r2SCAN+U shifted to the HSE06 gap predicts that Ba3FeSbO7 (I4mm) has a n(0) of 2.03, a high-frequency dielectric constant ε_∞ of 4.12, a refractive index at 589 nm of 2.09, a static electronic birefringence of 0.002, a refractive-index anisotropy at 589 nm of 0.007 and a photon energy at which the direct absorption coefficient reaches 1 μm⁻¹ of 3.23 eV.

r2SCAN+U+rVV10 shifted to the HSE06 gap gives CsKFeCl4 (P21, monoclinic) a n(0) of 1.66, a high-frequency dielectric constant ε_∞ of 2.76, a refractive index at 589 nm of 1.69, a static electronic birefringence of 0.014, a refractive-index anisotropy at 589 nm of 0.015 and an Abbe's number of 39.

r2SCAN+rVV10 shifted to the HSE06 gap predicts that PbN2Br2 (C2/m, monoclinic) has a n(0) of 1.93, a high-frequency dielectric constant ε_∞ of 3.72, a refractive index at 589 nm of 2.00, a static electronic birefringence of 0.106, a refractive-index anisotropy at 589 nm of 0.119 and an Abbe's number of 17.

r2SCAN+rVV10 shifted to the HSE06 gap predicts that SrAt2 (P-3m1, trigonal) has a n(0) of 2.02, a high-frequency dielectric constant ε_∞ of 4.08, a refractive index at 589 nm of 2.10, a static electronic birefringence of 0.005, a refractive-index anisotropy at 589 nm of 0.005 and an Abbe's number of 18.

r2SCAN+rVV10 shifted to the HSE06 gap gives SrIn2SnCl6 (R3) a n(0) of 2.08, a high-frequency dielectric constant ε_∞ of 4.31, a refractive index at 589 nm of 2.18, a static electronic birefringence of 0.073, a refractive-index anisotropy at 589 nm of 0.121 and an Abbe's number of 14.

r2SCAN shifted to the HSE06 gap gives NaH3F4 (R-3c, rhombohedral) a n(0) of 1.31, a high-frequency dielectric constant ε_∞ of 1.71, a refractive index at 589 nm of 1.31, a static electronic birefringence of 0.056, a refractive-index anisotropy at 589 nm of 0.057 and an Abbe's number of 130.

r2SCAN+U shifted to the HSE06 gap predicts that CoSb2O4 (P42/m) has a n(0) of 2.13, a high-frequency dielectric constant ε_∞ of 4.53, a refractive index at 589 nm of 2.22, a static electronic birefringence of 0.045, a refractive-index anisotropy at 589 nm of 0.055 and an Abbe's number of 17.

r2SCAN+rVV10 shifted to the HSE06 gap predicts that KTcBr6Cl (P1) has a n(0) of 2.29, a high-frequency dielectric constant ε_∞ of 5.23, a refractive index at 589 nm of 2.67, a static electronic birefringence of 0.715, a refractive-index anisotropy at 589 nm of 1.174 and a photon energy at which the direct absorption coefficient reaches 1 μm⁻¹ of 2.33 eV.

r2SCAN+rVV10 shifted to the HSE06 gap gives La2SiCl2 (R-3m, rhombohedral) a n(0) of 3.42, a high-frequency dielectric constant ε_∞ of 11.7, a refractive index at 589 nm of 2.50, a static electronic birefringence of 0.989, a refractive-index anisotropy at 589 nm of 1.202 and a photon energy at which the direct absorption coefficient reaches 1 μm⁻¹ of 0.80 eV.

r2SCAN+U shifted to the HSE06 gap gives NaLaCoWO6 (P21, monoclinic) a n(0) of 2.15, a high-frequency dielectric constant ε_∞ of 4.61, a refractive index at 589 nm of 2.22, a static electronic birefringence of 0.054, a refractive-index anisotropy at 589 nm of 0.063 and an Abbe's number of 22.

r2SCAN shifted to the HSE06 gap + spin-orbit coupling predicts that Tl2PbI4 (C2/m, monoclinic) has a n(0) of 2.61, a high-frequency dielectric constant ε_∞ of 6.80, a refractive index at 589 nm of 3.07, a static electronic birefringence of 0.103, a refractive-index anisotropy at 589 nm of 0.193 and a photon energy at which the direct absorption coefficient reaches 1 μm⁻¹ of 2.05 eV.

r2SCAN shifted to the HSE06 gap gives Cs2AuBrF8 (Immm) a n(0) of 1.64, a high-frequency dielectric constant ε_∞ of 2.68, a refractive index at 589 nm of 1.66, a static electronic birefringence of 0.257, a refractive-index anisotropy at 589 nm of 0.277 and an Abbe's number of 42.

r2SCAN+U+rVV10 shifted to the HSE06 gap gives Cs3RbMn2Cl8 (P-3m1, trigonal) a n(0) of 1.61, a high-frequency dielectric constant ε_∞ of 2.58, a refractive index at 589 nm of 1.63, a static electronic birefringence of 0.037, a refractive-index anisotropy at 589 nm of 0.040 and an Abbe's number of 44.

r2SCAN+rVV10 shifted to the HSE06 gap predicts that C10H6N6O3 (P-1, triclinic) has a n(0) of 1.86, a high-frequency dielectric constant ε_∞ of 3.48, a refractive index at 589 nm of 1.94, a static electronic birefringence of 0.592, a refractive-index anisotropy at 589 nm of 0.687 and an Abbe's number of 14.

r2SCAN+rVV10 shifted to the HSE06 gap predicts that Zn(NH3)CO3 (Pna21, orthorhombic) has a n(0) of 1.56, a high-frequency dielectric constant ε_∞ of 2.43, a refractive index at 589 nm of 1.57, a static electronic birefringence of 0.089, a refractive-index anisotropy at 589 nm of 0.093 and an Abbe's number of 65.

r2SCAN shifted to the HSE06 gap predicts that SrTm2O4 (Pnma, orthorhombic) has a n(0) of 1.90, a high-frequency dielectric constant ε_∞ of 3.60, a refractive index at 589 nm of 1.93, a static electronic birefringence of 0.033, a refractive-index anisotropy at 589 nm of 0.035 and an Abbe's number of 48.

r2SCAN+rVV10 shifted to the HSE06 gap predicts that C10H8Cl2O4 (P-1, triclinic) has a n(0) of 1.75, a high-frequency dielectric constant ε_∞ of 3.08, a refractive index at 589 nm of 1.80, a static electronic birefringence of 0.335, a refractive-index anisotropy at 589 nm of 0.383 and an Abbe's number of 22.

r2SCAN+rVV10 shifted to the HSE06 gap gives Rb2NdSmS4 (P2/m, monoclinic) a n(0) of 2.16, a high-frequency dielectric constant ε_∞ of 4.67, a refractive index at 589 nm of 2.27, a static electronic birefringence of 0.103, a refractive-index anisotropy at 589 nm of 0.132 and an Abbe's number of 14.

r2SCAN+U+rVV10 shifted to the HSE06 gap predicts that CsYVCl6 (P312) has a n(0) of 1.65, a high-frequency dielectric constant ε_∞ of 2.72, a refractive index at 589 nm of 1.67, a static electronic birefringence of 0.011, a refractive-index anisotropy at 589 nm of 0.014 and an Abbe's number of 40.

r2SCAN+rVV10 shifted to the HSE06 gap predicts that C16H11Cl2NOS (P-1, triclinic) has a n(0) of 1.85, a high-frequency dielectric constant ε_∞ of 3.43, a refractive index at 589 nm of 1.91, a static electronic birefringence of 0.255, a refractive-index anisotropy at 589 nm of 0.286 and an Abbe's number of 20.

r2SCAN+rVV10 shifted to the HSE06 gap predicts that BaSe (Pm-3m) has a n(0) of 2.45, a high-frequency dielectric constant ε_∞ of 6.01, a refractive index at 589 nm of 2.71, a photon energy at which the direct absorption coefficient reaches 1 μm⁻¹ of 2.25 eV, a theoretical offset of the absorption onset above the band gap of 0.20 eV and a photon energy at which the direct absorption coefficient reaches 10 μm⁻¹ of 2.91 eV. Experiment gives BaSe (cubic, Fm-3m) a refractive index of 2.268 (at 589 nm, 298 K). Experiment gives BaSe (rock-salt, Fm-3m) an electronic permittivity of 4.9.

r2SCAN shifted to the HSE06 gap predicts that CaPdF6 (R-3m) has a n(0) of 1.77, a high-frequency dielectric constant ε_∞ of 3.14, a refractive index at 589 nm of 1.81, a static electronic birefringence of 0.134, a refractive-index anisotropy at 589 nm of 0.147 and an Abbe's number of 27.

r2SCAN shifted to the HSE06 gap gives NaMg2RuH7 (P63/mmc, hexagonal) a n(0) of 1.95, a high-frequency dielectric constant ε_∞ of 3.81, a refractive index at 589 nm of 2.00, a static electronic birefringence of 0.084, a refractive-index anisotropy at 589 nm of 0.092 and an Abbe's number of 30.

r2SCAN+rVV10 shifted to the HSE06 gap gives K5SrNbP4 (Cc) a n(0) of 2.42, a high-frequency dielectric constant ε_∞ of 5.85, a refractive index at 589 nm of 3.03, a static electronic birefringence of 0.061, a refractive-index anisotropy at 589 nm of 0.095 and a photon energy at which the direct absorption coefficient reaches 1 μm⁻¹ of 2.09 eV.

r2SCAN+rVV10 shifted to the HSE06 gap gives RuSe2 (C2/m) a n(0) of 4.07, a high-frequency dielectric constant ε_∞ of 16.6, a refractive index at 589 nm of 4.07, a static electronic birefringence of 0.766, a refractive-index anisotropy at 589 nm of 1.299 and a photon energy at which the direct absorption coefficient reaches 1 μm⁻¹ of 1.01 eV.

r2SCAN shifted to the HSE06 gap predicts that K2Mg2Nb4O13 (C2/m, monoclinic) has a n(0) of 1.95, a high-frequency dielectric constant ε_∞ of 3.81, a refractive index at 589 nm of 2.00, a static electronic birefringence of 0.124, a refractive-index anisotropy at 589 nm of 0.134 and an Abbe's number of 30.

r2SCAN shifted to the HSE06 gap + spin-orbit coupling gives defect chalcopyrite CdIn2Te4 (I-4) a n(0) of 2.91, a high-frequency dielectric constant ε_∞ of 8.48, a refractive index at 589 nm of 3.41, a static electronic birefringence of 0.019, a refractive-index anisotropy at 589 nm of 0.012 and a photon energy at which the direct absorption coefficient reaches 1 μm⁻¹ of 1.53 eV.

r2SCAN shifted to the HSE06 gap predicts that CdZnO2 (P3m1) has a n(0) of 2.19, a high-frequency dielectric constant ε_∞ of 4.80, a refractive index at 589 nm of 2.40, a static electronic birefringence of 0.003, a refractive-index anisotropy at 589 nm of 0.126 and a photon energy at which the direct absorption coefficient reaches 1 μm⁻¹ of 1.57 eV.

r2SCAN shifted to the HSE06 gap gives Ag2PHSe4 (P1, triclinic) a n(0) of 2.63, a high-frequency dielectric constant ε_∞ of 6.90, a refractive index at 589 nm of 2.95, a static electronic birefringence of 0.102, a refractive-index anisotropy at 589 nm of 0.206 and a photon energy at which the direct absorption coefficient reaches 1 μm⁻¹ of 2.38 eV.

r2SCAN+U shifted to the HSE06 gap predicts that MgMnFeO4 (P4122, tetragonal) has a n(0) of 2.04, a high-frequency dielectric constant ε_∞ of 4.17, a refractive index at 589 nm of 2.13, a static electronic birefringence of 0.181, a refractive-index anisotropy at 589 nm of 0.216 and a photon energy at which the direct absorption coefficient reaches 1 μm⁻¹ of 2.68 eV.

r2SCAN shifted to the HSE06 gap predicts that ScP2O7 (P21, monoclinic) has a n(0) of 2.97, a high-frequency dielectric constant ε_∞ of 8.85, a refractive index at 589 nm of 1.30, a static electronic birefringence of 1.410, a refractive-index anisotropy at 589 nm of 0.227 and a photon energy at which the direct absorption coefficient reaches 1 μm⁻¹ of 0.54 eV.

r2SCAN+U shifted to the HSE06 gap gives GaUCl5 (C2/c, monoclinic) a n(0) of 1.81, a high-frequency dielectric constant ε_∞ of 3.28, a refractive index at 589 nm of 1.86, a static electronic birefringence of 0.102, a refractive-index anisotropy at 589 nm of 0.120 and an Abbe's number of 19.